- a-HfO2 (6.7 OH/nm²), HCOOH adsorbed, 1.19 nm² supercell, gas pressure 10 Pa: transition-state theory on HSE06-D3(BJ)//r2SCAN+rVV10 (remark: not checked against measurements; one patch of a glass that a learned potential made) log10 of the equilibrium fractional coverage by the intact molecule, ignoring reactions (250 °C) -1.8